PBEsol predicts that trigonal InAgAu$_{3}$ (space group P3m1) (remark: doubtful: it includes the strain energy of another functional's geometry) has an E$_{f}$ of 0.0 eV/atom.

PET-OMAD-S (machine-learned potential) gives hexagonal AgBaAs (space group P6$_{3}$/mmc) an E$_{f}$ of -0.8 eV/atom.

PBEsol gives cubic ZnMgY$_{4}$Se$_{8}$ (space group F-43m) an E$_{f}$ of -1.6 eV/atom.

LDA predicts that orthorhombic ordered Zr$_{0.5}$Ti$_{0.5}$O$_{2}$ (space group Pmma) (remark: doubtful: it includes the strain energy of another functional's geometry) has an E$_{f}$ of -3.6 eV/atom. In experiments on ZrTiO4 (Pbcn), the formation enthalpy is -2024.1 kJ/mol (298 K).

PET-OMat-S (machine-learned potential) gives trigonal Sn$_{3}$SiGe$_{2}$C$_{2}$ (space group P3m1) an E$_{f}$ of 0.5 eV/atom.

PET-MAD-S 1.6 (machine-learned potential) gives a 2D sheet of monoclinic GeSSe (space group P2$_{1}$/m) (1-layer) (remark: doubtful: it includes the strain energy of another functional's geometry) an E$_{f}$ of -0.2 eV/atom.

PBEsol gives monoclinic ordered PbSi$_{1.5}$Ge$_{2.5}$ (space group C2) an E$_{f}$ of 0.2 eV/atom.

WC predicts that rhombohedral Ga$_{3}$InSbP$_{3}$ (space group R3m) has an E$_{f}$ of -0.2 eV/atom.

PBE predicts that HfZrGe2O8 (space group C222) has an E$_{f}$ of -2.4 eV/atom.

PET-OMAD-S (machine-learned potential) predicts that TaNbN2 (space group Pmc21) has an E$_{f}$ of -0.9 eV/atom.

r2SCAN predicts that cubic potassium hexachlorotungstate(IV) (K$_{2}$WCl$_{6}$) (space group Fm-3m) has an E$_{f}$ of -1.5 eV/atom. When it is measured, the formation enthalpy is -1380 kJ/mol (single crystal, 298 K).

PBE predicts that cubic ScKRb$_{2}$H$_{6}$ (space group Fm-3m) has an E$_{f}$ of -0.3 eV/atom.